Relaxed structures from a DFT study of CH3CHCHC adsorbed on Al/Cu-terminated η2-CuAl(001) (axes b < c < a)

They can include metastable forms and reference structures, such as a clean host or a free molecule. Learned potentials proposed many of the starting structures, and made any amorphous part.

A slab (Al60C4Cu55H5), relaxed in rev-vdW-DF2 with the first 80 atoms held:
124
Lattice="11.861 0 0 -5.7262 10.3872 0 0 0 30" pbc="T T F"
Al 3.222 1.439 6
Cu 5.719 1.651 6.026
Al -0.295 3.516 6
Cu 2.202 3.728 6.026
Al 8.048 5.594 6
Cu -1.315 5.806 6.026
Al 4.531 7.671 6
Cu 7.028 7.883 6.026
Al 1.013 9.749 6
Cu 3.511 9.961 6.026
Al 8.217 1.863 6.053
Al 4.699 3.94 6.053
Al 1.182 6.018 6.053
Al -2.335 8.095 6.053
Al 6.008 10.173 6.053
Cu 1.074 1.818 7.314
Cu 9.417 3.895 7.314
Cu 5.9 5.973 7.314
Cu 2.382 8.05 7.314
Cu -1.135 10.128 7.314
Cu 10.333 1.429 7.399
Cu 6.815 3.507 7.399
Cu 3.298 5.584 7.399
Cu -0.219 7.662 7.399
Cu -3.737 9.739 7.399
Al 5.745 1.694 8.638
Al 2.228 3.772 8.638
Al -1.29 5.849 8.638
Al 7.054 7.926 8.638
Al 3.536 10.004 8.638
Al 2.954 0.985 8.86
Al -0.563 3.063 8.86
Al 7.78 5.14 8.86
Al 4.263 7.217 8.86
Al 0.745 9.295 8.86
Al 0.163 0.276 9.083
Al 8.507 2.353 9.083
Al 4.989 4.431 9.083
Al 1.472 6.508 9.083
Al -2.046 8.586 9.083
Cu 7.436 0.541 10.321
Cu 3.919 2.618 10.321
Cu 0.401 4.696 10.321
Cu -3.116 6.773 10.321
Cu 5.227 8.851 10.321
Cu 4.834 0.152 10.406
Cu 1.317 2.229 10.406
Cu -2.201 4.307 10.406
Cu 6.143 6.384 10.406
Cu 2.625 8.462 10.406
Al 9.552 0.107 11.668
Cu 0.189 0.319 11.694
Al 2.686 0.531 11.72
Al 6.035 2.185 11.668
Cu 8.532 2.397 11.694
Al -0.832 2.608 11.72
Al 2.517 4.262 11.668
Cu 5.015 4.474 11.694
Al 7.512 4.686 11.72
Al -1 6.34 11.668
Cu 1.497 6.551 11.694
Al 3.995 6.763 11.72
Al -4.518 8.417 11.668
Cu -2.02 8.629 11.694
Al 0.477 8.841 11.72
Cu 7.404 0.486 12.982
Cu 3.886 2.564 12.982
Cu 0.369 4.641 12.982
Cu -3.148 6.718 12.982
Cu 5.195 8.796 12.982
Cu 4.802 0.097 13.067
Cu 1.284 2.175 13.067
Cu -2.233 4.252 13.067
Cu 6.111 6.33 13.067
Cu 2.593 8.407 13.067
Al 0.214 0.362 14.305
Al 8.557 2.44 14.305
Al 5.04 4.517 14.305
Al 1.523 6.595 14.305
Al -1.995 8.672 14.305
Al 5.771 1.736 14.55
Al 2.254 3.857 14.52
Al -1.248 5.902 14.527
Al 7.08 7.99 14.529
Al 3.599 10.069 14.52
Al 2.987 1.05 14.795
Al -0.534 3.105 14.751
Al 7.813 5.196 14.764
Al 4.287 7.264 14.751
Al 0.786 9.356 14.797
Cu -0.3 7.516 16.037
Cu -3.823 9.6 16.04
Cu 7.696 0.966 16.132
Cu 10.263 1.284 16.084
Cu 4.163 3.053 16.123
Cu 6.74 3.384 16.078
Cu 3.203 5.454 16.083
Cu 0.665 5.125 16.19
Cu -2.883 7.17 16.166
Cu 5.476 9.29 16.192
Al 8.945 3.062 17.129
Al 5.397 5.159 17.126
Al 0.623 0.967 17.155
Al 1.854 7.244 17.155
Al -1.748 9.088 17.231
Cu 3.112 1.096 17.342
Cu -0.444 3.199 17.26
Al 2.038 3.365 17.332
Cu 7.866 5.288 17.287
Al -1.505 5.46 17.321
Cu 4.323 7.389 17.261
Al 6.816 7.551 17.324
Cu 0.762 9.486 17.343
Al 3.27 9.641 17.333
Al 5.643 1.534 17.372
C 4.793 0.077 18.375
H 6.338 2.314 19.647
H 4.658 2.874 19.827
C -0.968 10.348 19.835
C 5.468 2.321 20.342
H -1.254 9.376 20.261
C 5.051 0.939 20.725
H 5.778 2.919 21.21
H 4.977 0.71 21.791

A slab (Al60C4Cu55H5), relaxed in rev-vdW-DF2 with the first 80 atoms held:
124
Lattice="11.861 0 0 -5.7262 10.3872 0 0 0 30" pbc="T T F"
Al 3.222 1.439 6
Cu 5.719 1.651 6.026
Al -0.295 3.516 6
Cu 2.202 3.728 6.026
Al 8.048 5.594 6
Cu -1.315 5.806 6.026
Al 4.531 7.671 6
Cu 7.028 7.883 6.026
Al 1.013 9.749 6
Cu 3.511 9.961 6.026
Al 8.217 1.863 6.053
Al 4.699 3.94 6.053
Al 1.182 6.018 6.053
Al -2.335 8.095 6.053
Al 6.008 10.173 6.053
Cu 1.074 1.818 7.314
Cu 9.417 3.895 7.314
Cu 5.9 5.973 7.314
Cu 2.382 8.05 7.314
Cu -1.135 10.128 7.314
Cu 10.333 1.429 7.399
Cu 6.815 3.507 7.399
Cu 3.298 5.584 7.399
Cu -0.219 7.662 7.399
Cu -3.737 9.739 7.399
Al 5.745 1.694 8.638
Al 2.228 3.772 8.638
Al -1.29 5.849 8.638
Al 7.054 7.926 8.638
Al 3.536 10.004 8.638
Al 2.954 0.985 8.86
Al -0.563 3.063 8.86
Al 7.78 5.14 8.86
Al 4.263 7.217 8.86
Al 0.745 9.295 8.86
Al 0.163 0.276 9.083
Al 8.507 2.353 9.083
Al 4.989 4.431 9.083
Al 1.472 6.508 9.083
Al -2.046 8.586 9.083
Cu 7.436 0.541 10.321
Cu 3.919 2.618 10.321
Cu 0.401 4.696 10.321
Cu -3.116 6.773 10.321
Cu 5.227 8.851 10.321
Cu 4.834 0.152 10.406
Cu 1.317 2.229 10.406
Cu -2.201 4.307 10.406
Cu 6.143 6.384 10.406
Cu 2.625 8.462 10.406
Al 9.552 0.107 11.668
Cu 0.189 0.319 11.694
Al 2.686 0.531 11.72
Al 6.035 2.185 11.668
Cu 8.532 2.397 11.694
Al -0.832 2.608 11.72
Al 2.517 4.262 11.668
Cu 5.015 4.474 11.694
Al 7.512 4.686 11.72
Al -1 6.34 11.668
Cu 1.497 6.551 11.694
Al 3.995 6.763 11.72
Al -4.518 8.417 11.668
Cu -2.02 8.629 11.694
Al 0.477 8.841 11.72
Cu 7.404 0.486 12.982
Cu 3.886 2.564 12.982
Cu 0.369 4.641 12.982
Cu -3.148 6.718 12.982
Cu 5.195 8.796 12.982
Cu 4.802 0.097 13.067
Cu 1.284 2.175 13.067
Cu -2.233 4.252 13.067
Cu 6.111 6.33 13.067
Cu 2.593 8.407 13.067
Al 0.214 0.362 14.305
Al 8.557 2.44 14.305
Al 5.04 4.517 14.305
Al 1.523 6.595 14.305
Al -1.995 8.672 14.305
Al 5.787 1.747 14.528
Al 2.254 3.834 14.528
Al -1.228 5.914 14.52
Al 7.079 7.969 14.549
Al 3.563 10.089 14.52
Al 2.987 1.042 14.764
Al -0.54 3.11 14.751
Al 7.821 5.202 14.797
Al 4.297 7.283 14.797
Al 0.775 9.338 14.751
Cu 6.736 3.362 16.038
Cu 3.21 5.445 16.039
Cu 10.239 1.298 16.084
Cu -2.855 7.198 16.13
Cu -0.289 7.516 16.084
Cu 5.473 9.284 16.129
Cu -3.81 9.615 16.077
Cu 7.701 0.971 16.191
Cu 4.153 3.015 16.165
Cu 0.65 5.135 16.191
Al 0.573 1.005 17.125
Al -1.606 9.297 17.125
Al 8.89 3.088 17.156
Al 5.286 4.933 17.23
Al 1.93 7.199 17.156
Cu 3.041 1.133 17.287
Al 5.531 1.306 17.323
Cu -0.502 3.234 17.261
Al 1.991 3.397 17.323
Cu 7.8 5.331 17.344
Al -1.555 5.486 17.333
Cu 4.42 7.328 17.345
Cu 0.866 9.431 17.261
Al 3.346 9.597 17.333
Al 6.956 7.763 17.371
C 6.1 6.31 18.374
H -3.749 8.189 19.685
H 6.546 9.046 19.727
C 6.047 6.209 19.834
H 5.569 5.318 20.267
C 7.216 8.382 20.313
C 6.534 7.115 20.715
H -4.299 8.965 21.177
H 6.426 6.913 21.783

A slab (Al60C4Cu55H5), relaxed in rev-vdW-DF2 with the first 80 atoms held:
124
Lattice="11.861 0 0 -5.7262 10.3872 0 0 0 30" pbc="T T F"
Al 3.222 1.439 6
Cu 5.719 1.651 6.026
Al -0.295 3.516 6
Cu 2.202 3.728 6.026
Al 8.048 5.594 6
Cu -1.315 5.806 6.026
Al 4.531 7.671 6
Cu 7.028 7.883 6.026
Al 1.013 9.749 6
Cu 3.511 9.961 6.026
Al 8.217 1.863 6.053
Al 4.699 3.94 6.053
Al 1.182 6.018 6.053
Al -2.335 8.095 6.053
Al 6.008 10.173 6.053
Cu 1.074 1.818 7.314
Cu 9.417 3.895 7.314
Cu 5.9 5.973 7.314
Cu 2.382 8.05 7.314
Cu -1.135 10.128 7.314
Cu 10.333 1.429 7.399
Cu 6.815 3.507 7.399
Cu 3.298 5.584 7.399
Cu -0.219 7.662 7.399
Cu -3.737 9.739 7.399
Al 5.745 1.694 8.638
Al 2.228 3.772 8.638
Al -1.29 5.849 8.638
Al 7.054 7.926 8.638
Al 3.536 10.004 8.638
Al 2.954 0.985 8.86
Al -0.563 3.063 8.86
Al 7.78 5.14 8.86
Al 4.263 7.217 8.86
Al 0.745 9.295 8.86
Al 0.163 0.276 9.083
Al 8.507 2.353 9.083
Al 4.989 4.431 9.083
Al 1.472 6.508 9.083
Al -2.046 8.586 9.083
Cu 7.436 0.541 10.321
Cu 3.919 2.618 10.321
Cu 0.401 4.696 10.321
Cu -3.116 6.773 10.321
Cu 5.227 8.851 10.321
Cu 4.834 0.152 10.406
Cu 1.317 2.229 10.406
Cu -2.201 4.307 10.406
Cu 6.143 6.384 10.406
Cu 2.625 8.462 10.406
Al 9.552 0.107 11.668
Cu 0.189 0.319 11.694
Al 2.686 0.531 11.72
Al 6.035 2.185 11.668
Cu 8.532 2.397 11.694
Al -0.832 2.608 11.72
Al 2.517 4.262 11.668
Cu 5.015 4.474 11.694
Al 7.512 4.686 11.72
Al -1 6.34 11.668
Cu 1.497 6.551 11.694
Al 3.995 6.763 11.72
Al -4.518 8.417 11.668
Cu -2.02 8.629 11.694
Al 0.477 8.841 11.72
Cu 7.404 0.486 12.982
Cu 3.886 2.564 12.982
Cu 0.369 4.641 12.982
Cu -3.148 6.718 12.982
Cu 5.195 8.796 12.982
Cu 4.802 0.097 13.067
Cu 1.284 2.175 13.067
Cu -2.233 4.252 13.067
Cu 6.111 6.33 13.067
Cu 2.593 8.407 13.067
Al 0.214 0.362 14.305
Al 8.557 2.44 14.305
Al 5.04 4.517 14.305
Al 1.523 6.595 14.305
Al -1.995 8.672 14.305
Al 5.806 1.763 14.52
Al -1.256 5.928 14.53
Al 7.109 7.978 14.516
Al 3.551 10.075 14.515
Al 2.24 3.783 14.593
Al 4.291 7.265 14.739
Al 3.005 1.027 14.777
Al -0.549 3.114 14.768
Al 7.808 5.184 14.75
Al 0.771 9.338 14.751
Cu 10.244 1.277 16.032
Cu 3.224 5.47 16.031
Cu -3.848 9.609 16.041
Cu 4.174 3.068 16.119
Cu 6.749 3.367 16.08
Cu 0.676 5.112 16.145
Cu -0.324 7.539 16.087
Cu 5.422 9.196 16.085
Cu 7.674 0.987 16.195
Cu -2.849 7.213 16.201
Al 8.976 3.042 17.141
Al 5.42 5.138 17.129
Al 1.863 7.228 17.133
Al -1.696 9.373 17.133
Cu 2.865 1.29 17.292
Al 5.436 1.349 17.312
Cu -0.354 3.13 17.271
Cu 7.909 5.277 17.259
Al -1.458 5.42 17.317
Cu 4.329 7.349 17.277
Al 6.83 7.541 17.309
Cu 0.777 9.481 17.259
Al 3.285 9.625 17.311
Al 0.303 0.554 17.398
Al 2.23 3.747 17.612
C 1.198 1.952 18.349
C 1.08 2.831 19.427
C 2.11 3.867 19.637
H 3.071 3.412 19.938
H 0.847 5.585 20.047
H 0.175 2.834 20.061
C 1.742 5.086 20.456
H 2.56 5.823 20.454
H 1.525 4.838 21.51

A slab (Al60C4Cu55H5), relaxed in rev-vdW-DF2 with the first 80 atoms held:
124
Lattice="11.861 0 0 -5.7262 10.3872 0 0 0 30" pbc="T T F"
Al 3.222 1.439 6
Cu 5.719 1.651 6.026
Al -0.295 3.516 6
Cu 2.202 3.728 6.026
Al 8.048 5.594 6
Cu -1.315 5.806 6.026
Al 4.531 7.671 6
Cu 7.028 7.883 6.026
Al 1.013 9.749 6
Cu 3.511 9.961 6.026
Al 8.217 1.863 6.053
Al 4.699 3.94 6.053
Al 1.182 6.018 6.053
Al -2.335 8.095 6.053
Al 6.008 10.173 6.053
Cu 1.074 1.818 7.314
Cu 9.417 3.895 7.314
Cu 5.9 5.973 7.314
Cu 2.382 8.05 7.314
Cu -1.135 10.128 7.314
Cu 10.333 1.429 7.399
Cu 6.815 3.507 7.399
Cu 3.298 5.584 7.399
Cu -0.219 7.662 7.399
Cu -3.737 9.739 7.399
Al 5.745 1.694 8.638
Al 2.228 3.772 8.638
Al -1.29 5.849 8.638
Al 7.054 7.926 8.638
Al 3.536 10.004 8.638
Al 2.954 0.985 8.86
Al -0.563 3.063 8.86
Al 7.78 5.14 8.86
Al 4.263 7.217 8.86
Al 0.745 9.295 8.86
Al 0.163 0.276 9.083
Al 8.507 2.353 9.083
Al 4.989 4.431 9.083
Al 1.472 6.508 9.083
Al -2.046 8.586 9.083
Cu 7.436 0.541 10.321
Cu 3.919 2.618 10.321
Cu 0.401 4.696 10.321
Cu -3.116 6.773 10.321
Cu 5.227 8.851 10.321
Cu 4.834 0.152 10.406
Cu 1.317 2.229 10.406
Cu -2.201 4.307 10.406
Cu 6.143 6.384 10.406
Cu 2.625 8.462 10.406
Al 9.552 0.107 11.668
Cu 0.189 0.319 11.694
Al 2.686 0.531 11.72
Al 6.035 2.185 11.668
Cu 8.532 2.397 11.694
Al -0.832 2.608 11.72
Al 2.517 4.262 11.668
Cu 5.015 4.474 11.694
Al 7.512 4.686 11.72
Al -1 6.34 11.668
Cu 1.497 6.551 11.694
Al 3.995 6.763 11.72
Al -4.518 8.417 11.668
Cu -2.02 8.629 11.694
Al 0.477 8.841 11.72
Cu 7.404 0.486 12.982
Cu 3.886 2.564 12.982
Cu 0.369 4.641 12.982
Cu -3.148 6.718 12.982
Cu 5.195 8.796 12.982
Cu 4.802 0.097 13.067
Cu 1.284 2.175 13.067
Cu -2.233 4.252 13.067
Cu 6.111 6.33 13.067
Cu 2.593 8.407 13.067
Al 0.214 0.362 14.305
Al 8.557 2.44 14.305
Al 5.04 4.517 14.305
Al 1.523 6.595 14.305
Al -1.995 8.672 14.305
Al 5.773 1.777 14.517
Al 2.285 3.836 14.523
Al 7.077 8.016 14.516
Al 3.587 10.06 14.514
Al -1.285 5.862 14.591
Al 2.985 1.026 14.75
Al 0.78 9.357 14.744
Al -0.517 3.094 14.778
Al 7.794 5.188 14.765
Al 4.284 7.266 14.754
Cu 10.2 1.291 16.047
Cu -0.284 7.571 16.037
Cu 7.651 0.918 16.087
Cu 6.771 3.335 16.075
Cu 0.644 5.125 16.128
Cu 3.225 5.434 16.086
Cu -2.879 7.22 16.112
Cu -3.849 9.619 16.082
Cu 4.157 3.063 16.192
Cu 5.479 9.282 16.191
Al 0.5 1.042 17.124
Al 5.48 5.112 17.131
Al 1.899 7.206 17.135
Al -1.662 9.31 17.143
Cu 2.979 1.171 17.257
Al 5.493 1.311 17.293
Cu -0.708 3.291 17.296
Al 1.898 3.406 17.318
Cu 8 5.217 17.259
Cu 4.385 7.341 17.26
Al 6.864 7.514 17.318
Cu 0.823 9.452 17.276
Al 3.302 9.607 17.297
Al -1.299 5.888 17.467
Al 8.679 2.652 17.589
C -2.108 4.395 18.35
C 8.939 4.044 19.433
C 8.567 2.643 19.64
H 9.446 2.012 19.858
H 8.448 4.822 20.044
H 6.48 2.904 20.177
H 7.103 1.264 20.447
C 7.364 2.331 20.504
H 7.536 2.571 21.568

A slab (Al60C4Cu55H5), relaxed in rev-vdW-DF2 with the first 80 atoms held:
124
Lattice="11.861 0 0 -5.7262 10.3872 0 0 0 30" pbc="T T F"
Al 3.222 1.439 6
Cu 5.719 1.651 6.026
Al -0.295 3.516 6
Cu 2.202 3.728 6.026
Al 8.048 5.594 6
Cu -1.315 5.806 6.026
Al 4.531 7.671 6
Cu 7.028 7.883 6.026
Al 1.013 9.749 6
Cu 3.511 9.961 6.026
Al 8.217 1.863 6.053
Al 4.699 3.94 6.053
Al 1.182 6.018 6.053
Al -2.335 8.095 6.053
Al 6.008 10.173 6.053
Cu 1.074 1.818 7.314
Cu 9.417 3.895 7.314
Cu 5.9 5.973 7.314
Cu 2.382 8.05 7.314
Cu -1.135 10.128 7.314
Cu 10.333 1.429 7.399
Cu 6.815 3.507 7.399
Cu 3.298 5.584 7.399
Cu -0.219 7.662 7.399
Cu -3.737 9.739 7.399
Al 5.745 1.694 8.638
Al 2.228 3.772 8.638
Al -1.29 5.849 8.638
Al 7.054 7.926 8.638
Al 3.536 10.004 8.638
Al 2.954 0.985 8.86
Al -0.563 3.063 8.86
Al 7.78 5.14 8.86
Al 4.263 7.217 8.86
Al 0.745 9.295 8.86
Al 0.163 0.276 9.083
Al 8.507 2.353 9.083
Al 4.989 4.431 9.083
Al 1.472 6.508 9.083
Al -2.046 8.586 9.083
Cu 7.436 0.541 10.321
Cu 3.919 2.618 10.321
Cu 0.401 4.696 10.321
Cu -3.116 6.773 10.321
Cu 5.227 8.851 10.321
Cu 4.834 0.152 10.406
Cu 1.317 2.229 10.406
Cu -2.201 4.307 10.406
Cu 6.143 6.384 10.406
Cu 2.625 8.462 10.406
Al 9.552 0.107 11.668
Cu 0.189 0.319 11.694
Al 2.686 0.531 11.72
Al 6.035 2.185 11.668
Cu 8.532 2.397 11.694
Al -0.832 2.608 11.72
Al 2.517 4.262 11.668
Cu 5.015 4.474 11.694
Al 7.512 4.686 11.72
Al -1 6.34 11.668
Cu 1.497 6.551 11.694
Al 3.995 6.763 11.72
Al -4.518 8.417 11.668
Cu -2.02 8.629 11.694
Al 0.477 8.841 11.72
Cu 7.404 0.486 12.982
Cu 3.886 2.564 12.982
Cu 0.369 4.641 12.982
Cu -3.148 6.718 12.982
Cu 5.195 8.796 12.982
Cu 4.802 0.097 13.067
Cu 1.284 2.175 13.067
Cu -2.233 4.252 13.067
Cu 6.111 6.33 13.067
Cu 2.593 8.407 13.067
Al 0.214 0.362 14.305
Al 8.557 2.44 14.305
Al 5.04 4.517 14.305
Al 1.523 6.595 14.305
Al -1.995 8.672 14.305
Al 5.769 1.779 14.519
Al 2.273 3.831 14.523
Al -1.26 5.917 14.523
Al 7.116 7.988 14.52
Al 3.565 10.053 14.537
Al 2.98 1.029 14.751
Al -0.53 3.118 14.763
Al 7.806 5.184 14.751
Al 4.298 7.278 14.799
Al 0.781 9.355 14.798
Cu 3.207 5.445 16.05
Cu -0.297 7.515 16.049
Cu 7.672 0.975 16.12
Cu 10.259 1.305 16.078
Cu 6.718 3.375 16.082
Cu 5.494 9.267 16.12
Cu -3.805 9.59 16.081
Cu 4.18 3.049 16.192
Cu 0.634 5.091 16.156
Cu -2.866 7.21 16.192
Al 0.595 0.971 17.137
Al 8.906 3.067 17.137
Al 5.367 5.164 17.154
Al -1.587 9.271 17.154
Cu 3.072 1.115 17.259
Al 5.55 1.284 17.331
Cu -0.479 3.205 17.285
Al 2.002 3.366 17.303
Cu 7.837 5.306 17.259
Al -1.536 5.456 17.303
Al 1.753 6.987 17.306
Al 6.787 7.558 17.331
Cu 0.901 9.401 17.349
Al 3.425 9.816 17.311
Cu 4.279 7.405 17.35
C 2.587 8.401 18.385
H 1.985 5.684 19.651
H 0.453 6.594 19.677
C 2.628 8.47 19.849
C 1.352 6.348 20.277
H 3.143 9.328 20.304
C 2.089 7.574 20.709
H 1.008 5.742 21.127
H 2.197 7.752 21.781
